Simulation summary

| compound | space group | case | method | remark | result |
|---|---|---|---|---|---|
| lead zinc sulfide Pb3Zn2S5 | C2/m | - | GGA-PBEsol | - | formation energy -0.50 eV/atom |
| indium gallium arsenide InGa2As3 | Imm2 | - | PET-OMAD-S (machine-learned potential) | - | volume 24.5 Å³/atom |
| Ru5PdSi4 | P4/mmm | on the lattice of Ru5GeSi4 | GGA-PBEsol | - | density of states within about 0.2 eV of the Fermi level 0.666 states/eV per atom |
| Cd1 Hg3 S1 Se2 Te1 | Cm | - | r²SCAN | - | volume 29.9 Å³/atom |
| Be2Zn3CdSeS3Te2 | P1 | - | r²SCAN | doubtful | hole mass (harmonic mean over directions) 0.515 m_e |
| V4GaSnC2 | P-6m2 | - | DFT-LDA | - | formation energy -0.50 eV/atom |
| Al3 As3 Ga1 P1 | R3m | - | r2SCAN-L | - | formation energy -0.58 eV/atom |
| barium calcium nickel silicide BaCaNi2Si2 | P4mm | - | BLYP | - | density of states within about 0.4 eV of the Fermi level 0.713 states/eV per atom |